{"formula": "SrTe2", "sg": "I4/mcm, #140", "xc": "r2SCAN+rVV10", "elastic constant (C11) [GPa]": 63.5, "elastic constant (C12) [GPa]": 39.8, "elastic constant (C13) [GPa]": 18.8, "elastic constant (C33) [GPa]": 56.5, "elastic constant (C44) [GPa]": 22.3, "elastic constant (C66) [GPa]": 43.3}
{"formula": "TlCuZrSe2S", "sg": "Cmcm, #63", "xc": "r2SCAN", "elastic constant (C44) [GPa]": 19.9, "elastic constant (C55) [GPa]": 31.3, "elastic constant (C66) [GPa]": 20.6}
{"formula": "Ca3Cr3N5", "sg": "P-1, #2", "xc": "r2SCAN", "elastic constant (C44) [GPa]": 59.9, "elastic constant (C55) [GPa]": 56.1, "elastic constant (C66) [GPa]": 54.7, "elastic constant (C14) [GPa]": -12.3, "elastic constant (C15) [GPa]": -1.3, "elastic constant (C16) [GPa]": -8.1}
{"formula": "BaPt2P3", "sg": "P21/c", "xc": "r2SCAN", "elastic constant (C44) [GPa]": 35.6, "elastic constant (C55) [GPa]": 74.3, "elastic constant (C66) [GPa]": 44.0, "elastic constant (C15) [GPa]": 35.8, "elastic constant (C25) [GPa]": 17.9, "elastic constant (C35) [GPa]": 10.5}
{"formula": "Ba2GaBiP", "sg": "P2_1/m, #11", "xc": "r2SCAN+rVV10", "elastic constant (C44) [GPa]": 21.1, "elastic constant (C55) [GPa]": 15.5, "elastic constant (C66) [GPa]": 14.3, "elastic constant (C15) [GPa]": 6.0, "elastic constant (C25) [GPa]": -4.1, "elastic constant (C35) [GPa]": 3.8}
{"formula": "LaY4Sc", "sg": "C2/m, #12", "xc": "r2SCAN", "elastic constant (C44) [GPa]": 32.7, "elastic constant (C55) [GPa]": 20.4, "elastic constant (C66) [GPa]": 33.5, "elastic constant (C15) [GPa]": 11.0, "elastic constant (C25) [GPa]": 5.3, "elastic constant (C35) [GPa]": -12.0}
{"formula": "Ru(SO4)2", "sg": "C2/m, #12", "xc": "r2SCAN+rVV10", "elastic constant (C46) [GPa]": -2.0}
{"formula": "La6PtS5", "sg": "C2/m, #12", "xc": "r2SCAN+rVV10", "elastic constant (C44) [GPa]": 48.1, "elastic constant (C55) [GPa]": 50.4, "elastic constant (C66) [GPa]": 38.8, "elastic constant (C15) [GPa]": -15.3, "elastic constant (C25) [GPa]": 16.8, "elastic constant (C35) [GPa]": 1.1}